Calculated properties

SrCaAuSb (space group F-43m); rSCAN; theoretical band gap 0.67 eV